Simulation summary

compound & space group & system & experiment & method & remark & result \\
\hline
V$_6$RhCu & Pm$\bar{3}$ & Pt replacing Rh, 1 in every 4 substituted & - & DFT-r2SCAN & - & average DOS within approximately ±0.4 eV of the Fermi level 1.031 states/eV per atom \\
CsCl-type BaTe & - & neutral Te monovacancy, cell size N$_{atoms}$ = 32 & - & DFT-r2SCAN & - & theoretical largest E$_g$ near the Fermi energy 1.391 eV; theoretical energy of the lowest unoccupied state relative to the highest occupied state 0.000 eV \\
Hf$_3$TiS$_6$Se$_2$ & Cm & two-dimensional structure, layer number N = 1 & - & SCAN+rVV10 & - & valence band maximum below the vacuum level 6.2 eV \\
Zr$_3$GeO & Cmcm & (100)-oriented surface, 5.3 Å thick film & - & DFT-PBEsol & - & surface energy σ 2.0 J/m2 \\
VMo$_4$ & C2/m & (010)-oriented surface, 6.6 Å thick film & - & DFT-HSE06 & - & work function φ 4.8 eV \\
Mg$_2$Cd$_3$STe$_4$ & R3m & - & - & DFT-PBEsol & without LO-TO splitting & highest optical phonon frequency at Γ 290 cm⁻¹ \\
Sc$_2$AsPO$_6$ & R3m & - & - & SevenNet-0 (machine-learned potential) & - & θ$_D$^el 368.8 K \\
LaSe$_2$ & Immm & (100)-oriented surface, 8.6 Å thick film & - & DFT-r2SCAN & - & electron affinity 3.9 eV \\
Ru$_4$Ir & P$\bar{6}$m2 & - & - & DFT-PBEsol & - & average DOS within approximately ±0.4 eV of the Fermi level 0.812 states/eV per atom \\
ZrNb3N4 & P-6m2 & P substituting for N (next to 6 Nb), 1 in 16 & - & DFT-HSE06 & - & substitutional energy 3.3 eV \\
InGa2Sb3 & Cmc21 & (110) surface, 4.3 Å film & - & MACE-MPA-0 (machine-learned potential) & - & surface energy σ 0.3 J/m2 \\
MgSbSe2I & C2/m & (010) surface, 6.1 Å film & - & DFT-r2SCAN & - & surface energy σ 0.5 J/m2 \\
Mn$_3$Co$_3$Si$_2$ & R3m & - & - & HSE03 & - & average DOS within approximately ±0.2 eV of the Fermi level 0.158 states/eV per atom; spin polarization around the Fermi energy 77.57 %; maximum atom-resolved spin moment 3.688 Bohr magnetons \\
InSnBi & P3m1 & (11-20) surface, 6.8 Å film & - & SevenNet-l3i5 (machine-learned potential) & - & surface energy σ 0.2 J/m2 \\
Nb$_2$Rh$_3$Zn & P4/mmm & (110)-oriented surface, 6.1 Å thick film & - & HISS & - & average DOS within approximately ±0.2 eV of the Fermi level 0.588 states/eV per atom \\
NiAg2Zn5 & I4/mmm & neutral Ni vacancy, 32-atom cell & - & DFT-r2SCAN & - & average outward movement of the atoms coordinating the defect site 0.003 Å; maximum host-atom displacement 0.102 Å \\
TaW$_2$MoN$_4$ & P$\bar{6}$m2 & - & - & HSEsol+SOC & - & theoretical energy gap 0.0 eV \\
Al3BN2P2 & P3m1 & - & - & rev-vdW-DF2 & - & average DOS within approximately ±0.2 eV of the Fermi level 0.048 states/eV per atom \\
Sr6PtBi2 & P-62m & (10-10) surface, 22.9 Å film & - & DFT-HSE06 & doubtful: it includes the strain energy of another functional's geometry & surface energy σ 0.4 J/m2 \\
SrAg$_2$GeS$_4$ & Pmn2$_1$ & - & SrAg2GeS4 (tetragonal): band gap = 1.73 eV & HSEsol & - & theoretical energy gap 2.3 eV \\
La$_2$IrGe$_3$ & P6/mmm & Ba replacing La (next to 12 Ge), 1 in every 8 substituted & - & PET-MAD-S 1.6 (machine-learned potential) & - & substitutional energy 0.7 eV \\
BaCo$_2$B$_2$ & I4/mmm & (101)-oriented surface, 13.7 Å thick film & - & DFT (LDA) & - & theoretical energy gap 0.0 eV \\
BaSrSbI & R3m & - & - & DFT-HSE06 & - & theoretical minimum direct band gap 1.913 eV \\
Ga$_2$AlSb$_3$ & P31m & - & - & DFT (LDA) & - & theoretical energy of the lowest unoccupied state relative to the highest occupied state 0.036 eV \\
YbAg$_2$Si$_2$ & I4/mmm & - & - & DFT-HSE06 & - & theoretical energy gap 0.0 eV \\
InGa3P3As & R3m & Sb substituting for As, 1 in 4 & - & rev-vdW-DF2 & doubtful: it includes the strain energy of another functional's geometry & substitutional energy 1.0 eV \\
RhPt$_3$Zn$_4$ & P4/mmm & - & - & HISS & - & average DOS within approximately ±0.4 eV of the Fermi level 0.141 states/eV per atom \\
Fe$_2$MnGeN & I4/mcm & - & - & MACE-MPA-0 (machine-learned potential) & not the ground state & volume 11 Å³ per atom \\
Ca$_6$Sn$_2$O & Fm$\bar{3}$m & (111)-oriented surface, 11.2 Å thick film & - & DFT-r2SCAN & - & surface energy σ 0.9 J/m2 \\
Au$_{13}$Cu$_3$ & Amm2 & - & - & DFT-r2SCAN & - & average DOS within approximately ±0.4 eV of the Fermi level 0.262 states/eV per atom \\
Si$_2$GeO$_6$ & Cm & - & - & DFT-HSE06 & - & theoretical energy gap 6.3 eV \\
ZnGePAs & I2$_1$2$_1$2$_1$ & - & - & DFT-PBEsol & - & heat of formation -0.2 eV per atom \\